According to r2SCAN+rVV10, the aniline/Ir(111) adsorption system with a clean substrate surface (not dissociated, surface concentration 0.98E14 cm-2) has a shortest adsorbate–surface N–Ir distance of 2.20 Å, a shortest adsorbate–surface C–Ir distance of 2.15 Å, a largest change in C–C bond distance upon adsorption of 0.104 Å, a largest change in C-N bond length on adsorption of 0.064 Å and a largest change in N-H bond length on adsorption of 0.010 Å.